Calculated properties

According to HSE06, In10SnS14 [Pm, #6] has a computed band gap of 1.67 eV.

According to DD-RSH-CAM with spin-orbit coupling, MgZn4S5 [I-4, #82] has a computed band gap of 4.33 eV.

According to r2SCAN+rVV10, NiAs-type NiTe has a computed band gap of 0.00 eV.

At the r2SCAN+rVV10 level, Co3Pt7 [C2/m, #12] shows a computed band gap of 0.00 eV.

At the HSE06 level, pyrite-type PbO2 [Pa-3, #205] shows a computed band gap of 0.00 eV. Experiment gives PbO2 (β, P42/mnm) an optical gap of 1.7 eV.

According to HSE06, ZrSnO3 [R-3, #148] has a computed band gap of 2.96 eV.

According to HSEsol, La2SbH3 [C2/m, #12] has a computed band gap of 1.04 eV.

At the r2SCAN level, Dy2Ni3Si5 [Ibam, #72] (remark: 4f levels left out) shows a computed band gap of 0.00 eV.

At the HSE06 level, Al6Ge5 [R-3c] shows a computed band gap of 0.83 eV.

According to HSE06, Ba3Zn6Si4TeO20 [C2/m, #12] has a computed band gap of 4.71 eV. As measured, Ba3Zn6Si4TeO20 (monoclinic) has a band gap of 4.4 eV.

According to HSE06, La2MgCrO6 [P-1, #2] has a computed band gap of 2.18 eV.

According to HSE06+D3, Li2Pb2S3 [C2/m, #12] has a computed band gap of 1.14 eV.